Simulation summary

* CsAgUTeS2 in Cmcm: r²SCAN density 5.68 g cm⁻³, E_compound − E_competing phases 38 meV/atom, crystal binding energy relative to isolated atoms 4.14 eV/atom
* scandium thallium boride Sc2TlB3 in P-3m1: r²SCAN total magnetic moment per atom 0.00 Bohr magnetons per atom
* P15S2 in P2_1/c: HSE calculated minimum direct band gap 1.36 eV
* lithium nickel manganese oxide LiNi2MnO4 in Cmmm: r²SCAN+U B0 168 GPa
* Cu16ZnGa15Se16S15I in P1, no spin: r²SCANh enthalpy of formation -0.67 eV/atom
* Ni16VSi7O32 in P-43m: r²SCAN+U (remark: the magnetic order is undecided) total magnetic moment per atom 0.02 Bohr magnetons per atom
* W3B2C2 in P-6m2: r²SCAN B0 378 GPa
* In3Al5O12 in Ia-3d: HSE volume 10.3 A^3/atom
* GdSn22SbO48 in Cm: r²SCAN (remark: the magnetic order is undecided) total magnetic moment per atom 0.10 Bohr magnetons per atom
* Ag8Ru8O27 in R3m, (11-20) surface: r²SCAN surface energy 0.89 J/m^2
* PaCo3 in P63/mmc: r²SCAN enthalpy of formation -0.13 eV/atom
* yttrium zirconium tungsten carbide Y4Zr5W2C8 in C2/m: r²SCAN E_compound − E_competing phases 76 meV/atom, total density of states (TDOS) at EF 0.37 per eV per atom
* gallium aluminum antimonide Ga4Al5Sb9 in P3m1: r²SCAN+rVV10 E_compound − E_competing phases 2 meV/atom, crystal binding energy relative to isolated atoms 3.33 eV/atom
* tungsten rhenium carbide W5Re2C7 in P-6m2, neutral Va(C) center, C-rich: r²SCAN defect formation enthalpy ΔHf 1.91 eV
* barium gallium germanide Ba4Ga8Ge15 in I-42m: r²SCAN B0 63 GPa [experimental value: Ba4Ga8Ge15 (Pm-3n): bulk modulus 67.2 GPa (298 K, X-ray diffraction under pressure)]
* Sc5Pd9ZnSn4 intermetallic in I-4, He(i) center: r²SCAN (remark: in a cell of 19 atoms) E_bind (single He interstitial) -1.08 eV, effective volume of one added helium atom 4.0 Å3
* ZrNbC2 in I41/amd, interstitial H: r²SCAN M_tot(host cell + one H atom) − M_tot(host cell) 0.00 Bohr magnetons
* orthorhombic barium fluoride: r²SCAN B0 61 GPa [experimental value: bulk modulus 51 GPa (PbCl2 type)]
* copper germanide (Cu3Ge) in P6_3/mmc: r²SCAN density 8.83 g cm⁻³, E_compound − E_competing phases 19 meV/atom, crystal binding energy relative to isolated atoms 3.87 eV/atom, total density of states (TDOS) at EF 0.25 per eV per atom
* Cu11ZnGa4 intermetallic in Pm-3m: r²SCAN density 8.80 g cm⁻³, E_compound − E_competing phases 25 meV/atom, crystal binding energy relative to isolated atoms 3.57 eV/atom, total density of states (TDOS) at EF 0.24 per eV per atom
* Ca3SbN in Pm-3m: r²SCAN+rVV10 total magnetic moment per atom 0.00 Bohr magnetons per atom
* ThPd3Au4 in P4mm: r²SCAN enthalpy of formation -0.48 eV/atom
* cesium magnesium gold arsenide Cs2MgAuAs in Cmcm: r²SCAN density 5.44 g cm⁻³, crystal binding energy relative to isolated atoms 2.50 eV/atom
* silver copper oxide AgCu2O4 in C2/m: r²SCAN calculated electronic band gap 0.00 eV